DFT results

| formula | case | method | remark | result |
|---|---|---|---|---|
| 3C-silicon carbide | Si-site Pt | r²SCAN | this charge state isn't settled | nearest-neighbour Pt–C distance, charge state 0 2.05 Å; off-center displacement of Pt (charge state 0) 0.01 Å |
| cubic diamond (carbon) | Pt interstitial | DD-RSH-CAM | - | nearest-neighbour Pt–C distance, charge state +2 1.81 Å; nearest-neighbour Pt–C distance, charge state +1 1.81 Å; nearest-neighbour Pt–C distance, charge state 0 1.81 Å; nearest-neighbour Pt–C distance, charge state -1 1.82 Å; nearest-neighbour Pt–C distance, charge state -2 1.83 Å |